Hf3P4 [I-43d] | DFT-PBEsol | volume: 16.6 Å³ per atom
Pt-Cu compound Pt$_{3}$Cu$_{5}$ [R$\bar{3}$m] | LAK | volume: 13.8 Å³ per atom